Computed values

When the reaction Si-H* + Mn(EtCp)2 → Si-Mn(EtCp)* + EtCpH (ligand exchange on a hydrogen-ended surface) on H-passivated Si(100)-(2×1), each dimer atom bonded to one H (1.18 nm² cell) is calculated with HSE06-D3(BJ)//r2SCAN+rVV10 (remark: not checked against measurements; a higher saddle may lie on the way; a spin crossing wasn't calculated; its electronic state is in doubt; the path was followed in a higher electronic state; the saddle covers only a later part of the step; the saddle covers only part of the step), the E_b,rev referenced to the adsorbed products is 1.44 eV.